First-principles data

Calculations on Ti$_4$Rh$_7$Si$_6$ [Im$\bar{3}$m, No. 229] with DFT (r2SCAN) yield an absorption of a small sphere in water (400 to 700 nm) of 9.8 μm²/μm³ and an absorption of a small sphere in water (700 to 1350 nm) of 2.7 μm²/μm³.